{"formula": "wz-AlN with Si and compensating vacancies on 12.5% and 4.17% of the cation lattice sites, respectively", "case": "fully relaxed, single Al40Si6N48 SQS", "xc": "LDA", "remark": "the same calculation in r2SCAN+rVV10 missed its lab check", "electromechanical coupling kt² [%]": 8.3}
{"formula": "α-cristobalite SiO2(101) with 4.9 Q3 silanols (single Si-OH) per nm²", "case": "reaction O-SiMe3* + NH3 → O-H* + SiMe3(NH2) (inhibitor's displacement; following O-H* + SiMe3(NMe2) → O-SiMe3* + HNMe2; the grafted Si is bonded to one O of the surface), 1.63 nm² surface cell", "xc": "transition-state theory on ωB97M-V//r²SCAN+rVV10", "remark": "not checked against measurements; a higher saddle may lie on the way", "log10 of the rate of crossing the barrier in s⁻¹ (from the gas at 1 Torr, per free site, 100 °C)": -14.1, "log10 of the rate of crossing the barrier in s⁻¹ (from the gas at 1 Torr, per free site, 200 °C)": -10.8, "log10 of the rate of crossing the barrier in s⁻¹ (from the gas at 1 Torr, per free site, 300 °C)": -8.7, "log10 of the rate of crossing the barrier in s⁻¹ (from the gas at 1 Torr, per free site, 400 °C)": -7.2, "log10 of the rate constant of crossing the barrier in s⁻¹ (from the adsorbed state, 100 °C)": -11.4, "log10 of the rate constant of crossing the barrier in s⁻¹ (from the adsorbed state, 200 °C)": -6.5}
{"formula": "reaction cyclo[C(CH3)(SiH2)CHCHCHCH]* → (MeCp)* + SiH2* on Sc/Si-terminated ScSi(010) (axes c < a < b)", "xc": "harmonic transition-state theory on optB88-vdW//rev-vdW-DF2", "remark": "the same calculation in rev-vdW-DF2 missed its lab check on barriers; the program warned about an electronic state", "log10 of the forward rate constant in s⁻¹ (200 °C)": 9.3, "log10 of the forward rate constant in s⁻¹ (300 °C)": 10.0, "log10 of the forward rate constant in s⁻¹ (400 °C)": 10.5, "log10 of the backward rate constant in s⁻¹ (300 °C, per site at unit coverages)": -0.6}
{"formula": "substrate-free ZrO2 film 5 cation layers thick, cut parallel to the (111) plane of the monoclinic P21/c crystal", "case": "49 Å² surface cell, 5 H2O added to each of the top and bottom faces", "xc": "r²SCAN on r²SCAN+rVV10 geometries", "remark": "not checked against measurements; some molecules are loosely bound and turn easily; sensitive to the arrangement of H", "magnitude of the difference between its faces' vacuum levels [eV]": 0.01}
{"formula": "protonolysis reaction MoOF4(g) + HCl(g) → MoOClF3(g) + HF(g)", "xc": "ωB97X-D3(BJ)", "Mo-F distance (reacting bond in the first reactant) [Å]": 1.84, "Mo-F Mayer bond order (reacting bond in the first reactant)": 0.90, "Hirshfeld charge on the Mo in the first reactant [e]": 1.13, "H-Cl distance (reacting bond in the second reactant) [Å]": 1.28, "H-Cl Mayer bond order (reacting bond in the second reactant)": 0.99}
{"formula": "surface reaction Ta(NH2)Cl4(a) → Ta(NH)Cl4(a) + H(a) on the N termination of ε-TaN(10-11)", "xc": "harmonic transition-state theory on optB88-vdW//rev-vdW-DF2", "remark": "the same calculation in rev-vdW-DF2 missed its lab check on barriers; a bond is so stretched that an adsorbate may be little more than its pieces; a lower path, on which other bonds change too, may exist; the barrier may be far too high, as the path may not begin at the reactant's lowest pose", "log10 of the forward rate constant in s⁻¹ (200 °C)": -0.5, "log10 of the forward rate constant in s⁻¹ (300 °C)": 2.0, "log10 of the forward rate constant in s⁻¹ (400 °C)": 3.7, "log10 of the backward rate constant in s⁻¹ (300 °C, per site at unit coverages)": -10.2}
{"formula": "InP (indium phosphide)", "sg": "F-43m", "case": "ordered substitutional alloy with Ga occupying 1/4 of the In sites, neutral In3GaP4 supercell, space group P-43m, uniaxial tension along [111], all other stress components relaxed", "xc": "r2SCAN", "transverse strain (along [1-10], at 13.2% tensile strain) [%]": -1.8, "transverse strain (along [1-10], at 14.1% tensile strain) [%]": -1.8, "transverse strain (along [1-10], at 14.6% tensile strain) [%]": -1.9, "transverse strain (along [1-10], at 14.8% tensile strain) [%]": -1.9, "transverse strain (along [1-10], at 15% tensile strain) [%]": -1.9}
{"formula": "InP (F-43m) with Be on 1.56% of the In sites (3.1×10²⁰ cm⁻³)", "case": "periodic array of neutral dopants, at the undoped r2SCAN+rVV10 lattice, no spin-orbit coupling", "xc": "LAK on r²SCAN geometries", "remark": "not checked against measurements", "band velocity relative to the undoped band's (corrected for the array's band folding, at the Fermi surface)": 0.98, "spectral weight kept by the unfolded band (at the Fermi surface) [%]": 98, "share of the band on Be (at the Fermi surface) [%]": 0.3, "share of the band on the replaced atom before doping (at the Fermi surface) [%]": 0.4}
{"formula": "gas-phase dissociative ionization e⁻ + SiF(OMe) → SiF⁺ + OCH3 + 2 e⁻", "xc": "ωB97M-V//ωB97X-D3(BJ)", "remark": "not checked against measurements", "thermochemical threshold energy at 0 K [eV]": 12.16}
{"formula": "gas-phase dissociative ionization e⁻ + MoCl(NCMe) → MoCl + MeCN⁺ + 2 e⁻", "case": "NCMe: acetonitrile", "xc": "ωB97M-V//ωB97X-D3(BJ)", "remark": "not checked against measurements; unsure, as CCSD(T) disagrees; a ground state's spin is unsure", "thermochemical threshold energy at 0 K [eV]": 13.18}
{"formula": "O dangling bond (backed by three Hf) near the interface of amorphous HfO2 on monolayer MoS2", "case": "1.8 Å into the amorphous HfO2 from interface 1, total charge 0, reaction: O-H + H′2 → O-H′ + HH′", "xc": "HISS", "remark": "one path at one site in one model; not checked against measurements", "energy of the initial state relative to the neutral passivated site alone and H2 in the gas [eV]": 0.26, "energy of the transition state relative to the neutral passivated site alone and H2 in the gas [eV]": 1.19, "energy of the final state relative to the neutral passivated site alone and H2 in the gas [eV]": 0.37}
{"formula": "Ta (tantalum)", "sg": "Im-3m", "case": "nitrogen atoms inserted at random interstitial positions, 6.0 defects per 100 lattice sites", "xc": "PBEsol", "density [g/cm³]": 16.8, "volume change from the perfect crystal with as many sites (uncertain by 0.5 points or more) [%]": 2.3}
{"formula": "hydroxylated wurtzite ZnO(0001), with 5.6 bridging OH per nm²", "case": "reaction O-H* + SiH2Cl2 → O-SiH2Cl* + HCl (first ligand exchange), 1.08 nm² cell", "xc": "rev-vdW-DF2//r²SCAN+rVV10", "remark": "r2SCAN+rVV10 missed its lab check on barriers; other bonds change too; the polar slab has an unscreened field; the products lie above the transition state; the saddle covers only part of the step", "overall barrier (largest rise from any state to a later one, desorption included) [eV]": 1.53}
{"formula": "rutile cell of 8 TiO2 formula units with 2 Ti replaced with Ga and 1 O atom removed", "case": "most stable structure found, P1 symmetry, monodomain (110) film epitaxially constrained to MoO2, axes referred to ideal rutile with a ≤ b, evaluated at fixed strain and 0 K", "xc": "PBEsol", "remark": "the same calculation in r2SCAN+rVV10 missed its lab check; for one orientation of the dopants; the cell is polar, so this may be a frozen ferroelectric's response; r2SCAN+rVV10 missed a lab check of how strain shifts anatase's soft mode; undoped rutile TiO2 comes out much too soft", "polarization induced by 1 MV/cm (normal to the film, in the softer sense) [μC/cm²]": 3.18, "energy density stored at 1 MV/cm (normal to the film, in the softer sense) [J/cm³]": 1.60}
{"formula": "wurtzite aluminum nitride", "sg": "P63mc", "case": "H at an interstitial site neighboring a N vacancy defect (H_i–v_N), charge +1, spin 1/2, about C1 symmetry, nucleus: Al with 3 N at 1.85 to 1.89 Å, 3.17 Å from the atom with the most spin", "xc": "r²SCAN on HSE06 geometries", "remark": "this charge is never the stable one", "quadrupole coupling eQVzz/h of ²⁷Al [MHz]": 14.8, "net spin on the atom (in its Voronoi cell) [electrons]": 0.221}
{"formula": "the gas-phase reaction Si(CH3)3(OCH3) + Si(NH2)(OSiH3)3 → Si(CH3)3(NHSi(OSiH3)3) + CH3OH", "case": "second reactant: a molecular model of an amino group on oxide; surface modeled: silicon oxynitride", "xc": "ωB97M-V//ωB97X-D3(BJ)", "remark": "not checked against measurements", "activation enthalpy at 298 K (from separated reactants, singlet path) [kJ/mol]": 130.6}